compound  system  theory  remark  ground-state Bader charge of Ru [e]  Bader charge of Ru with the core hole (hole charge included) [e]  range of initial-state Ru 3d5/2 core-level shifts among like atoms (max − min) [eV]
bare Ru(0001)  surface Ru atom (bonded to 9 Ru, and to Si of the adsorbate; level with the adsorbate-free surface's top heavy atom; one of 3 alike) beside reacted SiBr4 (split into BrSi (on Ru) and 3 × Br (on Ru)), coverage 0.99 per nm²  r2SCAN on r2SCAN+rVV10 geometries  other products may be lower  -0.21  -0.49  0.13